Cu2NiNb [F-43m, #216] by DFT (PBEsol) -> calculated band gap 0.00 eV
ordered In0.5Ga0.5Se [R3m, #160] by HSE06@PBE (remark: doubtful: the step to a band edge, which was taken from another method's bands, may not hold here) -> calculated band gap 0.74 eV
AlBP2 [P-4m2, #115] by GW (G₀W₀@PBEsol) -> calculated band gap 1.36 eV
Mo2WV2C5 [R-3m, #166] by WC -> calculated band gap 0.00 eV
Mg2GeZnO4 [P4mm] by HSE06@PBE -> calculated band gap 1.43 eV
Al2LuYO6 [P-3m1, #164] by WC -> calculated band gap 3.49 eV
SbSBr [Pnma], +2.25% biaxial strain in the (001) plane by PBE+D3(BJ) -> calculated band gap 1.55 eV; vs measured: unstrained SbSBr (Pnma): optical gap 2.2 eV (approximate, light absorption)
Co3ISn2N [R3m, #160] by DFT (PBEsol) -> calculated band gap 0.00 eV
WMnP2 [P-6m2, #187], under 3 GPa by DFT (PBEsol) -> calculated band gap 0.00 eV
TiSnS2Se2 [P3m1] by rSCAN -> calculated band gap 0.29 eV
GeBiSbTe4 [R-3m, #166] by r2SCAN+rVV10 -> calculated band gap 0.49 eV; vs measured: band gap 0.2 eV (trigonal)
HfSnTe4 [Imma] by SCAN -> calculated band gap 0.00 eV
HgCdSSe [P3m1, #156], -3% biaxial strain in (0001), no Poisson relaxation by optB88-vdW -> calculated band gap 0.00 eV
MgZnSe2 [P63mc], +3.6% biaxial strain in the (0001) plane by r2SCAN meta-GGA -> calculated band gap 1.80 eV
ordered Na0.5Li0.5H [P4/mmm, #123], biaxially strained by -1% in the (001) plane by HSEsol -> calculated band gap 4.59 eV
GeBi2Te4, sheet, +0.5% uniaxial strain in its plane, at right angles to a shortest lattice vector by HSE06@PBE -> calculated band gap 0.70 eV